Calculated properties

1. wurtzite AlN (space group P63mc), C on N's site next to Li on Al's site, charge -2, spin 1/2, about C3v symmetry, nucleus: Al with 4 N at 1.90 to 1.94 Å, 2.8 Å from the atom with the most spin: r2SCAN on HSE06 geometries quadrupole coupling eQVzz/h of ²⁷Al 5.16 MHz, net spin on the atom (in its Voronoi cell) 0.009 electrons